According to HISS, Nb3B2 (space group P4/mbm) has a theoretical band gap of 0.00 eV. In experiments on it, the band gap is 0 eV (metallic, no gap).